Calculated properties

We ran r2SCAN + SOC on NbMnRh2 (Pmmn) and found that its magnetocrystalline anisotropy constant is 0.27 MJ/m³ and its MCA energy is 0.10 meV per magnetic atom.